DFT results

Compound & Symmetry & System & Theory & Remark & Result & experiment \\
\hline
B1 ZnO & - & -0.5% uniaxial strain along [001] & AM05 & - & theoretical E$_g$ (direct) 2.303 eV & unstrained ZnO (wurtzite, P63mc): band gap 3.37 eV \\
YTeF & C2/m & - & r²SCAN & - & cell length a 7.192 Å; b-axis lattice constant 4.156 Å; c 10.12 Å; mass per unit volume 5.325 g/cm³; nearest-neighbor distance averaged over all atoms 2.712 Å; average nearest-neighbor distance around Te (CN = 4) 3.035 Å & - \\
CaZn$_4$Se$_4$Te & Imm2 & +3% shear strain between [100] and [010] & r²SCAN & - & total (electronic + ionic) dielectric constant 9.7 & - \\
In$_2$PSb & R3m & - & r²SCAN & doubtful: differences from other cells or methods may come from unequal k-meshes, smearings or other settings; without LO-TO splitting & top zone-centre optical mode 310 cm-1 & - \\